MACE-MPA-0 (machine-learned potential) predicts that Sr2NiCuSb2 (P-6m2, No. 187) (-1.2% biaxial strain parallel to (0001)) has a lowest optical phonon at the zone centre (negative if imaginary) of 61.35 cm⁻¹.

HSEsol predicts that MnCoNi10 (C2/m) has a volume of 10.8 Å³/atom.

PET-OMAD-S (machine-learned potential) gives Cs2PdSe2 (Immm, No. 71) a bulk modulus of 27 GPa.

PET-MAD-S 1.6+D3(BJ) (machine-learned potential) gives I2BrF (C2/m) a volume of 34.1 Å³/atom.